First-principles data

crystal	space group	case	method	lowest optical phonon at the zone centre (negative if imaginary) [cm⁻¹]
hexagonal-diamond Ge	P63/mmc	+3% shear strain between [0001] and [11-20]	Tersoff (force field)	109.3